First-principles data

crystal	system	method	remark	bond length O-Zr [Å]	bond length O-Si (to the adsorbate) [Å]	hydrogen-bond length from H to its acceptor (accepted from O) [Å]
hydroxylated m-ZrO2(-111) slab with 4.5 bridge-bonded OH per nm² of surface	surface O atom (bonded to Zr, and to Si of the adsorbate; accepting an H bond from O; 0.4 Å above the adsorbate-free surface's top heavy atom) beside the adsorbed product of the step O-H* + SiCl4 → O-SiCl3* + HCl, coverage 0.75 per nm²	r2SCAN+rVV10	the product may have lower forms	2.15	1.57	2.08